Formula & Symmetry & Case & Method & Remark & Quadrupole coupling eQVzz/h of ⁵⁹Co [MHz] \\
\hline
hexagonal lanthanum oxide & P-3m1 & Co_La, charge -1, spin 3/2, about C3v symmetry, nucleus: Co with 4 O at 2.00 to 2.08 Å, part of the defect and with the most spin & r²SCAN on HSE06 geometries & not checked against measurements & -105 \\